{"formula": "low-density amorphous InGaZnO₄ (5.24 g/cm³)", "case": "Ga atom (bonded to 5 O; to 4 O without the defect; 3.78 Å from the defect) at an O vacancy (charge 0; the missing O was bonded to 2 In and 1 Zn; nearest metals In at 1.6 Å, In at 1.7 Å, Zn at 2.2 Å, Ga at 3.2 Å and Zn at 3.3 Å)", "xc": "DFT-r2SCAN", "remark": "such values missed their lab check; a learned potential made the glass", "C_Q(⁷¹Ga) [MHz]": 18.1, "EFG tensor asymmetry": 0.64}